compound; space group; functional; remark; result
Tl12Ru12O41; Imm2; r2SCAN meta-GGA; the magnetic order is undecided; "maximum local magnetic moment 1.19 μ_B; μ_0M_s 0.06 T; ferromagnetic stabilization energy relative to the lowest competing magnetic order -39 meV per magnetic atom"
YAgO2; R-3m; r²SCAN, averaged at 300 K, over all directions; -; ⟨mh*⟩ 1.59 m_e
YAlAs2; I-42d; HSE06+D3; -; computed Eg 0.44 eV
Co5Ga4Ge; R-3m; r2SCAN meta-GGA; -; "density 9.17 g/cm^3; formation energy ΔEcp relative to the most competing phases 32 meV atom⁻¹; cohesive energy Ec 4.03 eV/atom; electronic density of states at the Fermi level N(EF) 0.25 per eV per atom"
Hf9Si8N16; P31m; r2SCAN meta-GGA; -; mean atomic volume 12.5 A^3/atom
Sc3Hf2Hg2B8; P-3m1; r2SCAN meta-GGA; -; "elastic shear modulus 69 GPa; elastic modulus 180 GPa"
YHf2O5Cl; P21/c; r²SCAN+rVV10; -; mean atomic volume 13.4 A^3/atom
EuZnIn12Se7S7; P1; r²SCAN+rVV10; -; mean atomic volume 28.2 A^3/atom